First-principles data

When NiSi$_{2}$ (fluorite, C1), Σ11 (113)[1$\bar{1}$0] symmetric tilt GB, C on Si site (solute coverage of one atom per 0.72 nm²) is calculated with r²SCAN (remark: not checked against measurements; the cut leaves faces that lie above the crystal's plain ones), the free-surface segregation energy from its most stable form, off the lattice sites beside an empty Si site, in bulk NiSi2 (negative if bound) (solute at its most stable site on either fracture surface) is -1.13 eV.